According to LAK on r2SCAN geometries, an In atom (bonded to 5 O; 3.17 Å from the defect) at an O vacancy holding two H (charge +2; as one H on metal and a hydroxyl; the missing O was bonded to 3 In and 1 Zn; nearest metals In at 2.2 Å, In at 2.4 Å, Zn at 2.5 Å, In at 3.1 Å and In at 3.2 Å) in amorphous InGaZnO_x (In/Ga/Zn molar ratio 1/3/6) (remark: such values missed their lab check, which had only other elements; a learned potential made the glass) has a QCC C_Q for In-115 of -130 MHz.
At the LAK ΔSCF on r2SCAN geometries level, the nearest metal to an H on metal at interstitial H (charge -1) in amorphous indium-gallium oxide (1:5 In:Ga) (remark: not checked against measurements; a learned potential made the glass; without the cell's charged background, about 0.2 eV higher per unit of positive charge; some sites include a lasting rearrangement of the glass; most sites probably have a lower form) shows a mean shift in Ga 2p core-electron binding energy (ΔCEBE) across 29 sites where the atom is gallium, measured from that element's average in the defect-free film of -0.30 eV, a minimum Ga 2p core-level shift (CLS) across 29 Ga sites, referenced to the mean Ga binding energy in the defect-free film of -0.65 eV, an E_b(Ga 2p, highest of 29 Ga sites) − E_b(Ga 2p, defect-free film mean) of 0.24 eV, a ΔBE(Ga 2p) vs. the defect-free film's Ga mean, avg. of the 14 sites bonded to 3 O + 1 H of -0.26 eV, a ΔBE(Ga 2p) vs. the defect-free film's Ga mean, avg. of the 11 sites bonded to 4 O + 1 H of -0.35 eV and a ΔBE(Ga 2p) vs. the defect-free film's Ga mean, avg. of the 4 sites bonded to 5 O + 1 H of -0.32 eV.
According to r2SCAN+rVV10, Ni_4 cluster on 1L-MoTe2 (putative global minimum, unreacted with the surface) (remark: this method missed its lab check; an atom lies within the surface; includes the cost of raising sunken adatoms to the surface; rests on an intact structure that is metastable against reacting with the surface; the flat form isn't level) has a binding energy per atom relative to isolated adatoms (positive = bound) of -0.20 eV and a detachment energy of one atom to an isolated adatom of -0.21 eV.
At the rev-vdW-DF2 level, the reaction SiH2I2* → SiHI2* + H* on Si-terminated NbSi2(10-12) precovered with 7.8 CH3O per nm² (1.53 nm² cell) (remark: this method missed its lab check on clean surfaces' barriers; the surface itself rearranges; includes a transfer of charge that depends on the cell, and is probably overstated; the barrier may be too high, as the path starts above the reactants' lowest state; the layer rearranges into a higher form than its reference, and a lower one may exist; the barrier may be too low, as DFT didn't follow the whole path) shows a reverse E_a relative to isolated adsorbed products of 1.07 eV.